Simulation summary

Within r2SCAN meta-GGA, CaNbGe3 (space group P63/mmc) is found to have a maximum ρλ over the transport axes of 31.2 ×10⁻¹⁶ Ω m². rhombohedral Nb₆Cu₇ (space group R3̄m) was studied in r2SCAN meta-GGA, where its maximum ρλ over the transport axes equals 16.5 ×10⁻¹⁶ Ω m² and its spin polarization of the current equals -2 %. tetragonal BaAu₂Si₂ (space group P4/nmm) was studied in r2SCAN meta-GGA, where its maximum ρλ over the transport axes equals 28.8 ×10⁻¹⁶ Ω m². Within r2SCAN meta-GGA, hexagonal HfFeP (space group P6̄2m) is found to have a maximum ρλ over the transport axes of 75.4 ×10⁻¹⁶ Ω m². Within r2SCAN meta-GGA, Ba3SrZn8 (space group P3m1) is found to have a maximum ρλ over the transport axes of 24.8 ×10⁻¹⁶ Ω m². tetragonal MgFeSn₄ (space group I4/mcm) was studied in r2SCAN meta-GGA, where its maximum ρλ over the transport axes equals 43.6 ×10⁻¹⁶ Ω m². Within r2SCAN meta-GGA, orthorhombic Ca₂In₃Sn (space group Pmm2) is found to have a maximum ρλ over the transport axes of 16.2 ×10⁻¹⁶ Ω m². Within r2SCAN meta-GGA, hexagonal Nb₄AuGaC₂ (space group P6̄m2) is found to have a maximum ρλ over the transport axes of 81.5 ×10⁻¹⁶ Ω m². Within r2SCAN meta-GGA, HfV6P4 (space group P-6m2) is found to have a maximum ρλ over the transport axes of 32.4 ×10⁻¹⁶ Ω m² and a spin polarization of the current of 7 %. L10 CoNi (space group P4/mmm) was studied in r2SCAN meta-GGA, where its maximum ρλ over the transport axes equals 7.36 ×10⁻¹⁶ Ω m² and its spin polarization of the current equals 44 %. Within r2SCAN meta-GGA, VCrSi4 (space group P2) is found to have a maximum ρλ over the transport axes of 56.4 ×10⁻¹⁶ Ω m² and a spin polarization of the current of -76 %. Within r2SCAN meta-GGA, orthorhombic LaBiRu₂O₇ (space group Imma) is found to have a maximum ρλ over the transport axes of 93.2 ×10⁻¹⁶ Ω m² and a spin polarization of the current of 82 %. Within r2SCAN meta-GGA, tetragonal Ta₂FeCoIr₂Zn₂ (space group P4̄m2) is found to have a maximum ρλ over the transport axes of 22.4 ×10⁻¹⁶ Ω m². Sc3Pd5Ag (space group P63/mcm) was studied in r2SCAN meta-GGA, where its maximum ρλ over the transport axes equals 13.5 ×10⁻¹⁶ Ω m². TiVS4 (space group C2/m) was studied in r2SCAN+rVV10, where its maximum ρλ over the transport axes equals 299 ×10⁻¹⁶ Ω m² and its spin polarization of the current equals 69 %. tetragonal Nb₃P (space group P4₂/n) was studied in r2SCAN meta-GGA, where its maximum ρλ over the transport axes equals 27.5 ×10⁻¹⁶ Ω m².